Formula, Space group, Case, Method, Remark, Result
clean Ge(001)-2×1, -, "reaction PCl3(g) → PCl2* + Cl* (dissociative adsorption; the two halves go to facing atoms of two dimer rows) at whichever two nearby dimer atoms give the lowest path (bare Ge and bare Ge), 2.56 nm² cell", HSE06-D3(BJ)//r²SCAN+rVV10, not checked against measurements, "adsorption energy before reaction (negative if bound) -1.09 eV; reaction energy (from the separated reactants to the product) -2.11 eV; reaction energy (from the separated reactants to the product, at the best site found) -2.18 eV"
baddeleyite-type hafnium oxide, -, "defect pair of W on the Hf site and a vacancy on the Hf sublattice, charge -1, spin 1/2, about C1 symmetry, nucleus: W with 7 O at 1.75 to 2.30 Å, part of the defect, 3.67 Å from the atom with the most spin", PBEsol on HSE06 geometries, transition-metal guests' couplings missed their lab check; this charge is never the stable one; the PAW potential made test molecules' isotropic parts too large; the isotropic part lacks core polarization, isotropic ¹⁸³W hyperfine coupling a -1.02 MHz
clean (10-10)-oriented AlN surface, -, "surface Al atom (bonded to 3 N, and to O of the adsorbate; level with the adsorbate-free surface's top heavy atom; one of 2 alike) beside reacted hexafluoroacetylacetone (enol) (split into C5H2F5O2 (on Al and N) and F (on Al)), coverage = 1.08/nm2", r²SCAN ΔSCF on r²SCAN+rVV10 geometries, "its lab check passed, but had no case like this; other products may be lower", core-level Al 2p3/2 binding-energy shift (relative to the substrate's own line) 1.16 eV; initial-state part of the Al 2p3/2 shift (relative to the substrate's own line) 0.91 eV; final-state (screening) part of the Al 2p3/2 shift (relative to the substrate's own line) 0.25 eV
rutile magnesium fluoride, P4₂/mnm, Bi on the Mg site, r²SCAN with HSE06 band edges, the carriers may be the host's own; a charge may not be stable, highest stable charge 2 e
"β-Si₃N₄(0001) (NH₂: 6.0 nm⁻², NH: 6.0 nm⁻²)", -, "band of the symmetric Ru-C stretch of C bonded to O and Ru (one mode per cell) at the reacting site after the step Ru(chd)(CO)3 → Ru(chd)(CO)2* + CO (chd = 1,3-cyclohexadiene), 1.5 nm² per periodic cell", r²SCAN+rVV10, "such values missed their lab check in r2SCAN+rVV10; the product may have lower forms; less sure, as it couples to atoms that were held", harmonic wavenumber 499 cm-1; harmonic wavenumber with D in place of H 495 cm-1
HfZrO4, Pc, "Ag on Hf's site, net spin 1 μB at charge 0 and 0 μB at charge -1", HISS, "from an extrapolated curve; such barriers missed their lab check, and real ones can be far lower", classical capture barrier from the configuration-coordinate curves (electron capture at charge 0) 1.89 eV
(101) surface of α-cristobalite SiO₂ with 4.9 Q³ silanols/nm², -, "band of the Si-O stretch of OH bonded to Hf and Si (one mode per cell) at the reacting site after the step O-HfI3* + H → O-HfI2* + HI (earlier: HfI4 binds at O-H and loses I as HI), 1.6 nm² per periodic cell", GGA-PBEsol, "such values missed their lab check in r2SCAN+rVV10; the product may have lower forms; less sure, as it couples to atoms that were held", harmonic wavenumber 780 cm-1
cleavage of the Si–Si bond in the Si cluster model Si(SiH₃)(OH)₂-SiH₃ by aqueous HF₂⁻, -, "6 extra explicit H2O, [etchant] = 1 M, associative pathway", r²SCAN-D4/SMD//B3LYP-D4, this method missed its lab check, "Gibbs energy of the reactant complex relative to the separated reactants (25 °C) 12.1 kJ/mol; Gibbs energy of the first transition state relative to the separated reactants (Si-F forms, 25 °C) 41.9 kJ/mol; Gibbs energy of the first intermediate relative to the separated reactants (adduct, 25 °C) 32.3 kJ/mol; Gibbs energy of the second transition state relative to the separated reactants (Si-Si breaks, 25 °C) 53.3 kJ/mol; Gibbs energy of the second intermediate relative to the separated reactants (with the bond broken and a new group on the center, 25 °C) 28.2 kJ/mol; Gibbs energy of the third transition state relative to the separated reactants (H transfer, 25 °C) 22.2 kJ/mol"
cubic Sc2O3, Ia-3, interstitial Ti, r²SCAN with HSE06 band edges, a lower state may be missing; less sure for a partly filled d or f shell; a charge may not be stable; the host's gap may be too narrow, transition level above valence band (-1/-2) 5.54 eV; transition level below conduction band (-1/-2) 0.16 eV
gaseous InMe2(iPr-amd), -, "name: (N,N'-diisopropylacetamidinato)dimethylindium", G0W0@ωB97X-D3(BJ)//ωB97X-D3(BJ), not checked against measurements, "binding energy of occupied level 26 (counted from the highest, with levels of like energy grouped) 23.5 eV; binding energy of occupied level 27 (counted from the highest, with levels of like energy grouped) 23.6 eV; binding energy of occupied level 28 (counted from the highest, with levels of like energy grouped) 24.9 eV; binding energy of occupied level 29 (counted from the highest, with levels of like energy grouped) 26.7 eV; binding energy of occupied level 30 (counted from the highest, with levels of like energy grouped) 28.8 eV"
the gas-phase dissociative ionization e⁻ + CoCp(CO)(thf) → CoCp(thf) + CO⁺ + 2 e⁻, -, thf: tetrahydrofuran, ωB97M-V//ωB97X-D3(BJ), not checked against measurements; the double hybrid and the other functionals disagree; a ground state's spin is unsure, thermochemical threshold energy at 0 K 15.41 eV
wurtzite Al0.75Sc0.25N with P on 4.17% of the anion sites, -, "stress-free, one quasi-random Al36Sc12P2N46 cell, uniform polarization reversal through the layered hexagonal structure", r²SCAN+rVV10, -, mean travel of the anions relative to the cations 1.079 Å; effective charge of an anion over its travel -2.99 e
clean (0001) facet of α-phase Al₂O₃, -, "reaction AlMe2* → AlMe* + Me* (further dissociation; following AlMe3 → AlMe2* + Me*; the grafted Al is bonded to three O of the surface), in-plane supercell area 1.37 nm²", HSE06-D3(BJ)//r²SCAN+rVV10, not checked against measurements, activation barrier 0.01 eV; overall barrier (largest rise from any state to a later one) 0.01 eV
"3-atom bismuth cluster on oxygen-covered W(110) (1/2 monolayer, three-fold hollows, 2×1)", -, unreacted on the surface, r²SCAN+rVV10, this method missed its lab check, energy of the heaped or upright form less the flat-lying form 1.50 eV
indium phosphide, -, "defect pair of O on the P site and O on the P site, charge 0, C2v symmetry, local vibrational mode: the 2nd highest of 5, shared by the defect's O and O", HSE06 at r²SCAN's lattice, -, "harmonic wavenumber (64-site cell, one k-point) 397 cm-1"
"aqueous conversion of [La(C5H7O2)(OH)(H2O)4]⁺ (distorted pentagonal bipyramidal, singlet, ligand bound by 2 carbonyl O) to [La(C5H7O2)(OH)(H2O)2]⁺ (trigonal bipyramidal, singlet, ligand bound by 2 carbonyl O)", -, "balanced by liquid water; ligand, in any protonation state: acetylacetonate", r²SCAN-D4/SMD//B3LYP-D4 with no outer waters, not checked against measurements, standard Gibbs energy change at 25 °C 3.2 kJ/mol
isolated Nb atom adsorbed at the B-type ledge of Rh(111) (triangular microfacet geometry), -, -, transition-state theory on RPBE with PBEsol's prefactor, "the same calculation in r2SCAN+rVV10 missed its lab check on barriers; the adatom is metastable, as it's lower once it enters or rearranges the surface", rate per path of descending the step by a hop (25 °C) 52 s⁻¹; rate per path of descending the step by a hop (100 °C) 6900 s⁻¹; rate per path of descending the step by a hop (250 °C) 1.8e+06 s⁻¹; rate per path of descending the step by a hop (400 °C) 4e+07 s⁻¹
"m-ZrO₂ (111) slab in vacuum (P21/c, 6 cation layers)", -, "bare slab, 2 Gd_Zr + 1 V_O per 49 Å² cell, Gd in the 2nd cation layer", r²SCAN+rVV10, not checked against measurements, mean change on doping in the bond vectors of cation layer 1 (counted from the face near the dopants) 0.44 Å; mean change on doping in the bond vectors of cation layer 2 (counted from the face near the dopants) 0.38 Å; mean change on doping in the bond vectors of cation layer 3 (counted from the face near the dopants) 0.18 Å; mean change on doping in the bond vectors of cation layer 4 (counted from the face near the dopants) 0.09 Å; mean change on doping in the bond vectors of cation layer 5 (counted from the face near the dopants) 0.05 Å; mean change on doping in the bond vectors of cation layer 6 (counted from the face near the dopants) 0.02 Å
gas-phase ion-pair formation e⁻ + Sn(OH)(Me-amd) → Sn(OH)⁺ + Me-amd⁻ + e⁻, -, "Me-amd: N,N'-dimethylacetamidinato", CCSD(T)//ωB97X-D3(BJ), not checked against measurements, thermochemical threshold energy at 0 K 8.55 eV
a single Au adatom at a close-packed step of Au(100), -, -, transition-state theory on r²SCAN+rVV10, this method missed its lab check on barriers, rate per path of hopping on the terrace (25 °C) 11 s⁻¹; rate per path of hopping on the terrace (100 °C) 2000 s⁻¹; rate per path of hopping on the terrace (250 °C) 790000 s⁻¹; rate per path of hopping on the terrace (400 °C) 2.1e+07 s⁻¹
"perovskite SrZrO₃:Bi,Na (1 Bi_Sr + 1 Na_Sr per 8 f.u.)", -, "Pm-symmetry configuration, lowest in energy of those found, stress σ = 0, pseudocubic directions with c ≥ b ≥ a", LDA, "not checked against measurements; functionals give different space groups; the cell is polar, so this may be a frozen ferroelectric's response; includes local shifts around the defects", ionic polarization from formal charges 5.1 μC/cm²
dinickel silicide, Pnma, "substitutional O (O_Ni) in the off-centre configuration, Ni 4c site with nearest-neighbor Si at 2.29 Å", RPBE, not checked against measurements, "formation energy relative to that of O's most stable site (extreme Ni-rich limit, where a native defect costs no energy) 0.40 eV"
gaseous RuCl(CO)3, -, name: tricarbonylchlororuthenium, G0W0@ωB97X-D3(BJ)//ωB97X-D3(BJ), not checked against measurements, "binding energy of occupied level 13 (counted from the highest, with levels of like energy grouped) 16.3 eV; binding energy of occupied level 14 (counted from the highest, with levels of like energy grouped) 17.1 eV; binding energy of occupied level 15 (counted from the highest, with levels of like energy grouped) 19.4 eV; binding energy of occupied level 16 (counted from the highest, with levels of like energy grouped) 19.9 eV; binding energy of occupied level 17 (counted from the highest, with levels of like energy grouped) 20.1 eV; binding energy of occupied level 18 (counted from the highest, with levels of like energy grouped) 23.2 eV"
tantalum diboride, P6/mmm, "Sb diffusion via vacancies, substituting for Ta, as a complex with a vacant Ta site", r²SCAN, not checked against measurements; the ideal crystal is unstable in this method; activation energies built on it missed their lab check, migration barrier (within the (001) plane) 5.45 eV; upper bound on the migration barrier (in all three dimensions) 7.62 eV; top of the highest hop in which the guest moves (above the lowest guest-vacancy pair) 1.82 eV
gaseous Si(vinyl), -, name: vinylsilicon, binary-encounter-Bethe (BEB) theory on G0W0 levels//ωB97X-D3(BJ), not checked against measurements, electron energy at the peak of the ionization cross section 60 eV
a 4-atom W cluster on bare monoclinic ZrO2(-111), -, "lowest form found, unreacted with the surface", HSE06+D3(BJ)//r²SCAN+rVV10, the same calculation in r2SCAN+rVV10 missed its lab check, binding energy per atom against free atoms (positive if bound) 5.05 eV
"hydroxylated hexagonal La2O3(0001), with 10.0 OH per nm²", -, "C atom (in C9H24N3Zr; bonded to 3 H and C; one of 3 alike) of the adsorbed product of the step O-H* + Zr(NEtMe)4 → O-Zr(NEtMe)3* + HNEtMe, coverage 0.83 per nm²", r²SCAN on r²SCAN+rVV10 geometries, "one of several forms of this termination; the surface is metastable, as it has a lower form; the product may have lower forms; a little less sure, as it converged slowly", "Bader charge of C (with the core hole, counting its charge) -1.07 e; adsorbate's gain of Bader electrons with the core hole (which overstates the charge transfer) 0.13"
amorphous In-Ga-Zn oxide (In:Ga:Zn = 1:1:4), -, "Zn atom (bonded to 4 O; 3.44 Å from the defect) at interstitial H (charge -1; as a hydroxyl; nearest metals Zn at 2.5 Å, In at 2.6 Å, Zn at 2.9 Å, In at 2.9 Å and Zn at 3.4 Å)", LAK on r²SCAN geometries, "such values missed their lab check; a learned potential made the glass; metals trap two of the electrons, and in HSE06 such forms are almost never as stable as charge +1; includes a lasting rearrangement of the glass; the sign means little, as η is near 1", quadrupole coupling C_Q of ⁶⁷Zn -20.1 MHz
In adatom on single-layer 1T-ZrS₂, -, -, transition-state theory on rev-vdW-DF2 with r²SCAN+rVV10's prefactor, the same calculation in r2SCAN+rVV10 missed its lab check on barriers, rate per path of hopping in the easiest direction (25 °C) 2.2e+10 s⁻¹; rate per path of hopping in the easiest direction (100 °C) 4.9e+10 s⁻¹
hydrogen interstitial in a-SnO₂, -, "simulation cell of 156 atoms, sample ID 1, Fermi level at the conduction band bottom, energies vs. ½H₂", HISS, a learned potential made the glass; not checked against measurements; includes a lasting rearrangement of the glass, "formation energy at the most stable site (charge -1, as a hydroxyl beside two trapped electrons) -1.05 eV"
zircon-type ZrSiO₄, -, "Al on the Si site, charge 0, spin 1/2, about Cs symmetry, nucleus: Zr with 8 O at 2.07 to 2.30 Å, 2.22 Å from the atom with the most spin", HSE06, "a lower, rearranged state exists; the sign means little, as η is near 1", quadrupole coupling eQVzz/h of ⁹¹Zr -14.7 MHz; field-gradient asymmetry η 1
substitutional Ta on the Si sublattice at the (211) twin boundary in C11b WSi₂, -, one solute per 0.85 nm² of boundary area, RPBE, not checked against measurements, segregation energy from a substitutional site in bulk WSi2 (negative if bound) (most stable site) -2.86 eV